Crystal & Symmetry & Case & Theory & Remark & Result \\
\hline
cubic Ni3Sb & Pm-3m & - & GGA-PBEsol & - & near-Fermi-level density of states (DOS, window half-width ≈ 0.2 eV) 0.870 states/eV per atom; Fermi velocity averaged over the Fermi surface 2.682 10⁵ m/s \\
rhombohedral Mo6W & R-3 & - & revTPSS & - & near-Fermi-level density of states (DOS, window half-width ≈ 0.2 eV) 0.594 states/eV per atom \\
AuMn2CoO4 & Pmmm & - & LDA & - & near-Fermi-level density of states (DOS, window half-width ≈ 0.2 eV) 0.415 states/eV per atom; spin polarization P close to the Fermi level 28.49 %; maximum site-projected spin moment 3.961 μB \\
tetragonal Cd2Zr & I4/mmm & +1.5% equibiaxial strain in (001) & GGA-PBE & - & near-Fermi-level density of states (DOS, window half-width ≈ 0.2 eV) 0.692 states/eV per atom; Fermi velocity averaged over the Fermi surface 4.969 10⁵ m/s; E_strain 2.698 meV per atom; average of the two in-plane principal stresses (tension taken as positive) 1.283 GPa \\
tetragonal Br2CuF2Sc & P4mm & using the CuScF2Cl2 cell parameters & PBE+D3(BJ) & - & near-Fermi-level density of states (DOS, window half-width ≈ 0.2 eV) 0.160 states/eV per atom \\
Sn2SiC & Cm & - & r2SCAN+rVV10 & doubtful: the k-mesh, or the interpolation on it, may be too coarse & near-Fermi-level density of states (DOS, window half-width ≈ 0.2 eV) 0.273 states/eV per atom \\
Y2PtSnO6 & R-3 & on the lattice of La2PtSnO6 & GGA-PBEsol & - & near-Fermi-level density of states (DOS, window half-width ≈ 0.2 eV) 0.642 states/eV per atom \\
hexagonal Ir3LaSi2 & P6/mmm & (0001) plane strained biaxially by -3%, remaining dimensions unchanged & rVV10 & doubtful & near-Fermi-level density of states (DOS, window half-width ≈ 0.2 eV) 0.331 states/eV per atom \\
tetragonal MnO4Sr2 & I4/mmm & - & WC & doubtful & near-Fermi-level density of states (DOS, window half-width ≈ 0.2 eV) 0.087 states/eV per atom; spin polarization P close to the Fermi level 99.91 % \\
V2H & C2/m & +1.5% biaxial strain in the (001) plane & AM05 & - & near-Fermi-level density of states (DOS, window half-width ≈ 0.2 eV) 0.726 states/eV per atom; Fermi velocity averaged over the Fermi surface 3.324 10⁵ m/s \\
tetragonal C2Cr3Mn3Zn2 & P-4m2 & - & r2SCAN+rVV10 & - & near-Fermi-level density of states (DOS, window half-width ≈ 0.2 eV) 0.476 states/eV per atom; spin polarization P close to the Fermi level 23.53 %; maximum site-projected spin moment 2.970 μB \\
CoAg & Pm-3m & - & GGA-PBE & - & near-Fermi-level density of states (DOS, window half-width ≈ 0.2 eV) 1.270 states/eV per atom; Fermi velocity averaged over the Fermi surface 2.683 10⁵ m/s; spin polarization P close to the Fermi level -77.78 %; maximum site-projected spin moment 1.761 μB; structural energy difference relative to the Cmmm form 67.10 meV per atom \\
hexagonal BiCl2P2Ta & P-6m2 & - & rev-vdW-DF2 & - & near-Fermi-level density of states (DOS, window half-width ≈ 0.2 eV) 0.585 states/eV per atom \\
tetragonal IrRu & P4/mmm & +0.75% equibiaxial strain in (001) & PW91 & - & near-Fermi-level density of states (DOS, window half-width ≈ 0.2 eV) 0.971 states/eV per atom; Fermi velocity averaged over the Fermi surface 6.604 10⁵ m/s; E_strain 2.760 meV per atom; average of the two in-plane principal stresses (tension taken as positive) 4.342 GPa \\
MgCu6Zn & P4/mmm & +0.8% biaxial strain in the (110) plane & GGA-PBEsol & - & near-Fermi-level density of states (DOS, window half-width ≈ 0.2 eV) 0.296 states/eV per atom; E_strain 0.935 meV per atom; average of the two in-plane principal stresses (tension taken as positive) 1.794 GPa \\
cubic BiSi3 & Im-3m & (001) plane strained biaxially by +2%, remaining dimensions unchanged & LDA (VWN) & - & near-Fermi-level density of states (DOS, window half-width ≈ 0.2 eV) 0.570 states/eV per atom \\
cubic PtSiV & F-43m & - & SCAN & - & near-Fermi-level density of states (DOS, window half-width ≈ 0.2 eV) 0.542 states/eV per atom; Fermi velocity averaged over the Fermi surface 2.290 10⁵ m/s; spin polarization P close to the Fermi level 100 %; maximum site-projected spin moment 1.028 μB \\
cubic AuLi3 & Fm-3m & - & GGA-PBEsol & - & near-Fermi-level density of states (DOS, window half-width ≈ 0.2 eV) 0.334 states/eV per atom; Fermi velocity averaged over the Fermi surface 7.187 10⁵ m/s \\
K2PbClF6 & Fm-3m & at 2 GPa & r²SCAN & - & near-Fermi-level density of states (DOS, window half-width ≈ 0.2 eV) 0.771 states/eV per atom \\
Cu2CoSnSe4 & I-42m & +2.4% biaxial strain in the (110) plane & GGA-PBEsol & doubtful: the k-mesh, or the interpolation on it, may be too coarse & near-Fermi-level density of states (DOS, window half-width ≈ 0.2 eV) 0.505 states/eV per atom \\
D0a NbNi3 & - & +2.4% equibiaxial strain in (010) & vdW-DF-cx & - & near-Fermi-level density of states (DOS, window half-width ≈ 0.2 eV) 0.664 states/eV per atom; E_strain 17.25 meV per atom; average of the two in-plane principal stresses (tension taken as positive) 9.247 GPa \\
hexagonal titanium (Ti) & P6/mmm & - & r²SCAN & - & near-Fermi-level density of states (DOS, window half-width ≈ 0.2 eV) 0.800 states/eV per atom; Fermi velocity averaged over the Fermi surface 2.236 10⁵ m/s; energy relative to hcp -15.98 meV per atom \\
trigonal AuGaSe2 & P3m1 & using the AuInSe2 cell parameters & GGA-PBE & - & near-Fermi-level density of states (DOS, window half-width ≈ 0.2 eV) 0.235 states/eV per atom \\
cubic CuLi & Pm-3m & using the LiAu cell parameters & PW91 & - & near-Fermi-level density of states (DOS, window half-width ≈ 0.2 eV) 0.299 states/eV per atom; Fermi velocity averaged over the Fermi surface 8.397 10⁵ m/s \\